First-principles data

Sc8CrCo15 in R-3m, No. 166, double counting: fixed, bands: pbesol, kelvin: 600 / PBEsol+DMFT at 600 K with a fixed double counting / percentage of magnetic-ion-derived states at the poorer edge of the DMFT gap E_g, reported as 0 if E_g is zero or set by a wide band 0.00 %
Ni2FeF7 in C2/c, No. 15 / r2SCAN+U / ΔE_f -2.41 eV atom⁻¹